Within HISS, an O dangling bond backed by one Si near the amorphous SiO2/monolayer MoS2 interface (0.5 Å from interface 1 on the amorphous SiO2 side) (remark: one site in one model; a metastable level in HSE06; includes a wider rearrangement of the stack; the same calculation in HSE06 missed its lab check) is found to have a 0/-1 transition energy above the valence-band top of single-layer MoS2 of 0.86 eV.